r²SCAN+rVV10 run on La8Sb3AsTe4 (space group R-3m) finished: N_5s(EF) of Te in states/(eV·Te atom) = 0.003, N_5p(EF) of Te in states/(eV·Te atom) = 0.064
DFT (r2SCAN) run on V6RuGa (space group Pm-3) finished: N_3d(EF) of V in states/(eV·V atom) = 0.94, N_4d(EF) of Ru in states/(eV·Ru atom) = 0.24, N_4s(EF) of Ga in states/(eV·Ga atom) = 0.020, N_4p(EF) of Ga in states/(eV·Ga atom) = 0.089
DFT (r2SCAN) run on Hf2Zn3Al (space group P63/mmc) finished: N_5d(EF) of Hf in states/(eV·Hf atom) = 1.03, N_3d(EF) of Zn in states/(eV·Zn atom) = 0.019, N_3p(EF) of Al in states/(eV·Al atom) = 0.26
DFT (r2SCAN) run on Hf2NbRh5 (space group Pbam) finished: N_5d(EF) of Hf in states/(eV·Hf atom) = 0.21, N_4d(EF) of Nb in states/(eV·Nb atom) = 0.68, N_4d(EF) of Rh in states/(eV·Rh atom) = 0.31
DFT (r2SCAN) run on Mn8Si2B3 (space group Pmmn) finished: N_3d(EF) of Mn in states/(eV·Mn atom) = 0.48, N_3p(EF) of Si in states/(eV·Si atom) = 0.16, N_2p(EF) of B in states/(eV·B atom) = 0.098
DFT (r2SCAN) run on V3Sb4 (space group C2/m) finished: N_3d(EF) of V in states/(eV·V atom) = 0.28, N_5s(EF) of Sb in states/(eV·Sb atom) = 0.019, N_5p(EF) of Sb in states/(eV·Sb atom) = 0.10
DFT (r2SCAN) run on Sc2PtIn (space group P4/mmm) finished: N_3d(EF) of Sc in states/(eV·Sc atom) = 0.89, N_5d(EF) of Pt in states/(eV·Pt atom) = 0.31, N_5s(EF) of In in states/(eV·In atom) = 0.039, N_5p(EF) of In in states/(eV·In atom) = 0.37
DFT (r2SCAN) run on La3RhSn2 (space group Pnma) finished: N_5d(EF) of La in states/(eV·La atom) = 0.14, N_4f(EF) of La in states/(eV·La atom) = 0.020, N_4d(EF) of Rh in states/(eV·Rh atom) = 0.079, N_5s(EF) of Sn in states/(eV·Sn atom) = 0.003, N_5p(EF) of Sn in states/(eV·Sn atom) = 0.10